Simulation summary

According to DFT (LDA), the (10-11) facet of CaZn2Sb2 (space group P-3m1) (10.2 Å film) has an E_vac − E_CBM of 3.88 eV.
At the optPBE-vdW level, the (1 1 0) facet of Ga2SiSe (space group I-42d) (4.0 Å film) shows an E_vac − E_CBM of 4.00 eV.